Q: What does DD-PBE0 on HSE06 geometries give for Pt on Ga's site in zinc-blende GaP (space group F-43m) (charge +1, spin 1, about Cs symmetry, nucleus: P with 1 Pt at 2.34 Å and 3 Ga at 2.38 to 2.39 Å, 2.34 Å from the atom with the most spin) (remark: the ground state is unsure; the isotropic part lacks core polarization)?
A: The isotropic hfcc a(³¹P) is 97.4 MHz and the axial hyperfine parameter b of phosphorus-31 (with A∥ = a + 2b) is 37.8 MHz.

Task: estimate the DD-PBE0 on HSE06 geometries result for the complex formed by a P-on-In antisite defect and an In-site vacancy (P$_{\mathrm{In}}$–V$_{\mathrm{In}}$) in indium phosphide (charge 0, spin 1/2, about Cs symmetry, nucleus: P with 3 In at 2.51 to 2.53 Å, 3.92 Å from the atom with the most spin, mean of 2 alike) (remark: a lower, rearranged state exists; the isotropic part lacks core polarization).
Answer: isotropic hfcc a(³¹P) 81.6 MHz and axial hyperfine parameter b of phosphorus-31 (with A∥ = a + 2b) 8.48 MHz